Calculated properties

## amorphous In-Ga oxide (In:Ga = 3:1), 14 O atoms (those within 4 Å of the defect) at an O vacancy holding one H (charge -1; as H on metal; the missing O was bonded to 3 In and 1 Ga; nearest metals Ga at 1.7 Å, In at 1.9 Å, In at 2.4 Å, In at 2.5 Å and In at 3.6 Å)
r2SCAN meta-GGA results
remark: not checked against measurements; a learned potential made the glass; it may ionize in a larger cell; metals trap two of the electrons, and in HSE06 such forms are almost never as stable as charge +1; without the cell's charged background, about 0.2 eV higher per unit of positive charge
average O 1s XPS binding-energy shift (initial-state approximation, referenced to the same atoms without the defect): -0.12 eV

## the aqueous oxidation of the Si-Ge bond of SiH2(GeH3)-GeH3 (a cluster model of SiGe) by H2O2, 2 further explicit waters, etchant at 1 mol/L, multistep oxidation
ωB97M-V/C-PCM//B3LYP-D4 results
remark: this method missed its lab check; ωB97M-V's barriers for Ge and SiGe are far above those from measured etch rates
ΔG‡(25 °C, largest rise from reactants or any earlier minimum): 135.3 kJ/mol
decadic logarithm of the Eyring–Polanyi rate per bond in s⁻¹ at 25 °C with etchant at 1 mol dm⁻³: -10.9

## β-Si<sub>3</sub>N<sub>4</sub>(0001) with NH<sub>2</sub> and NH coverages of 6.0 and 6.0 nm⁻², band of the antisymmetric Mo-Cl stretch of Cl bonded to Mo (one mode per cell) at the reacting site after the step N-MoCl4* + NH3 → N-MoCl3(NH2)* + HCl (earlier: MoCl5 binds at N-H and loses Cl as HCl; one surface proton had also moved), cell area 1.5 nm²
r2SCAN+rVV10 results
remark: the product may have lower forms; less sure, as it couples to atoms that were held
share of the assigned vibration in the band: 73 %

## adsorbed tungsten cluster of 5 atoms on clean IrO<sub>2</sub>(110), lowest-energy geometry found, no chemical reaction with the support
RPBE results
remark: the same calculation in r2SCAN+rVV10 missed its lab check; rests on an intact structure that is metastable against reacting with the surface; a cluster reacted with the surface in this method; the thin slab distorts
excess energy per atom relative to the bulk metal: 1.22 eV
E<sub>bind</sub> per atom, free-atom reference (positive = stable): 6.44 eV
E<sub>frag</sub> (3 + 2 atoms, fragments adsorbed): 0.77 eV